| formula | symmetry | case | theory | remark | isotropic ²⁹Si hyperfine coupling a [MHz] | axial ²⁹Si hyperfine coupling b (A∥ = a + 2b) [MHz] |
|---|---|---|---|---|---|---|
| β-Si3N4 | P63/m | Hg on Si's site, charge +1, spin 3/2, about C1 symmetry, nucleus: Si with 4 N at 1.71 to 1.74 Å, 3.66 Å from the atom with the most spin | r2SCAN on HSE06 geometries | the ground state is unsure; the isotropic part lacks core polarization | 7.91 | 0.12 |
| 3C-SiC | F-43m | Si on C's site, 3C polytype, charge +1, spin 1/2, about Cs symmetry, nucleus: Si with 3 C at 1.87 to 1.88 Å and 1 Si at 2.16 Å, 2.16 Å from the atom with the most spin | r2SCAN on HSE06 geometries | the isotropic part lacks core polarization | 8.96 | -0.97 |
| sinoite (Si2N2O) | - | C_{N}–C_{N} complex, charge 0, spin 1, about C1 symmetry, nucleus: Si with 1 O at 1.62 Å, 2 N at 1.72 to 1.73 Å and 1 C at 1.80 Å, 4.15 Å from the atom with the most spin | r2SCAN on HSE06 geometries | the isotropic part lacks core polarization | 18.3 | -0.63 |
| Si | - | In_{Si}–S_{Si} complex, charge 0, spin 1/2, about C3v symmetry, nucleus: Si with 3 Si at 2.34 to 2.35 Å and 1 S at 2.39 Å, with the most spin, mean of 3 alike | r2SCAN on HSE06 geometries | probably depends on the cell's size; the isotropic part lacks core polarization | -46.9 | -12.4 |
| α-quartz SiO2 | P3221, trigonal | Al_{Si}–Ga_{Si} complex, charge -1, spin 1/2, about C1 symmetry, nucleus: Si with 4 O at 1.58 to 1.63 Å, 3.67 Å from the atom with the most spin | PBEsol on HSE06 geometries | the isotropic part lacks core polarization | 2.26 | -0.30 |